Simulation summary

Q: What does r²SCAN give for MnFeGe (Pmmn)?
A: The total magnetic moment per atom is 1.83 μB per atom.

Task: estimate the GGA-PBEsol result for Co3Cu5 (Pmm2).
Answer: total magnetic moment per atom 0.59 μB per atom